{"compound": "cubic BN", "system": "vacancy-Be pair (V_N–Be_B), charge +1, spin 1/2, about C3v symmetry, nucleus: B with 4 N at 1.52 to 1.59 Å, 2.58 Å from the atom with the most spin, mean of 6 alike", "method": "DFT-HSE06", "remark": "in a test radical the isotropic part was over 25% off the all-electron value", "A(¹¹B) principal value (smallest in magnitude) [MHz]": 0.46, "intermediate-magnitude principal value of the ¹¹B hyperfine tensor [MHz]": 0.57, "¹¹B hyperfine tensor eigenvalue of largest magnitude [MHz]": 2.38, "core-polarization correction to the ¹¹B Fermi-contact hyperfine coupling [MHz]": -0.08}